* aminated m-HfO2(001) with 3.8 bridging NH2/nm² and 3.8 bridging OH/nm², HfCl4 adsorbed on a full inhibitor layer of aniline (bound by aniline + NH2* → C6H6N* + NH3; 3.8 per nm²), lateral cell area: 1.06 nm²: transition-state theory on HSE06-D3(BJ)//r²SCAN+rVV10 (remark: not checked against measurements; the slab has a lower form; with estimated vibrations) Arrhenius desorption activation energy of the intact molecule at 250 °C 0.89 eV, log10 of the first-order rate constant for molecular desorption in s⁻¹ at 150 °C 7.1, log10 of the first-order rate constant for molecular desorption in s⁻¹ at 250 °C 9.2, log10 of the first-order rate constant for molecular desorption in s⁻¹ at 350 °C 10.5